Simulation summary

Calculations on Co2Ni3Zn5 in P4/mmm, no. 123 with r2SCAN meta-GGA yield a heat of formation of -0.15 eV per atom.
With r2SCAN meta-GGA, we obtain for MnOs2Sn in Fm-3m, no. 225 a heat of formation of 0.15 eV per atom.
Calculations on Co3Hf2Nb in P-3m1, no. 164 with r2SCAN meta-GGA yield a heat of formation of -0.29 eV per atom.
Calculations on CdGeNa2Se4 in I-4, no. 82 with r²SCAN+rVV10 yield a heat of formation of -0.82 eV per atom.
With r²SCAN+U, we obtain for CrNdO3 in Pnma, no. 62 a heat of formation of -3.16 eV per atom.
Calculations on ordered Mg0.5Zn0.5CN2 in C2/m, no. 12 with HSE06 hybrid DFT yield a heat of formation of -0.32 eV per atom.
With DFT (PBE), we obtain for As2O8Sr3 in R-3m, no. 166 a heat of formation of -2.27 eV per atom. As measured, it has a formation enthalpy of -3317.1 kJ/mol, or -2.6446 eV/atom (298 K).
Calculations on Ag2F8Rb5 in Immm, no. 71 with DFT (PBE) yield a heat of formation of -2.11 eV per atom.
Calculations on SiU in Cmcm, no. 63 with r2SCAN meta-GGA yield a heat of formation of -0.23 eV per atom. Measurements on SiU (phase not stated) find a formation enthalpy of -19.2 kcal/mol (298 K).
With r²SCAN+U, we obtain for AgCl4Mn in R-3, no. 148 a heat of formation of -1.02 eV per atom.
Calculations on NaSn2Sb2 in P-3m1 with r2SCAN meta-GGA yield a heat of formation of -0.13 eV per atom.
With r2SCAN meta-GGA, we obtain for CuS2Ti in P3m1, no. 156 a heat of formation of -1.07 eV per atom.
With r²SCAN+rVV10, we obtain for Li2LaAgP2 in P3m1 a heat of formation of -1.00 eV per atom.
With vdW-DF-cx, we obtain for Br6PtSn in R-3, no. 148 a heat of formation of -0.41 eV per atom.
Calculations on Ba2GeHg in Fm-3m, no. 225 with r2SCAN meta-GGA yield a heat of formation of -0.64 eV per atom.
With r²SCAN+D4, we obtain for Li2(OH)Cl in P4mm a heat of formation of -1.84 eV per atom.